a-SiOC (9 at.% C, H-free, Si₄₂C₁₀O₆₄ supercell), reaction Si-C + CH3OH → Si-OCH3 + H-C of one molecule with one Si-C bond, at one 1.97 Å Si–C bond picked for a low product, with the attacked Si bonded to 3 O and 1 C, and the leaving C to 4 Si at 100°, 110° and 111° to the bond
functional: r2SCAN+rVV10
remark: the glass is a bond-switching model; other bonds change too; the highest of 3 saddles; the H passes by way of another atom; a higher saddle may lie on the way
ZPE correction to the barrier measured from the separated reactants (free gas and empty glass): 0.00 eV

clean silicon (001) 2×1 surface with SB steps of the rebonded type, reaction SnH4(g) → SnH3* + H* (dissociative adsorption) at the two atoms of the upper terrace's last dimer (bare Si and bare Si), 4.73 nm² surface cell
functional: RPBE//r2SCAN+rVV10
remark: not checked against measurements; a structure isn't fully relaxed; the steps were kept buckled, though a level form with spins is lower in some methods; the surface has already gained unpaired spins
precursor-state adsorption energy before reaction (negative = bound): -0.06 eV